DFT results

Ga₇SbSe₂₀ (space group Cm, No. 8), (1 0 0) slab by r²SCAN+rVV10 -> γ_surf 0.16 J m⁻²
CoFe₃ (space group P4/mmm, No. 123), V at infinite dilution by r²SCAN -> enthalpy of dissolution per V atom -0.39 eV, E_sol(V) at the solubility limit 0.10 eV, change in supercell volume due to one V atom 2.5 Å^3